Computed values

According to DFT (PBEsol), AlB2N3 in I-4m2 ((110)-plane biaxial strain: +0.75%) has a computed bandgap energy of 2.9 eV. At the PET-MAD-S 1.6 (machine-learned potential) level, LaScGa2 in P4/mmm (uniaxial [001] strain of +1%) shows a lowest zone-center optical phonon frequency (negative if imaginary) of 75.91 1/cm. At the DFT (r2SCAN) level, HfTaWMo in Pm shows a N(E) within ~0.2 eV of EF of 0.917 states/eV per atom, a ⟨vF⟩ of 4.430 10⁵ m/s, an isotropically averaged Drude plasma energy of 6.174 eV and a ρ × λ (directional average) of 7.304 10⁻¹⁶ Ω m². At the PBEsol+DMFT level, ZnMoS4 in P2/c shows a largest paramagnetic-state d-shell local moment at long times of 0.020 μ_B, a highest instantaneous on-site magnetic moment of the d electrons of 1.748 μ_B and a quasiparticle mass renormalization of 1.065.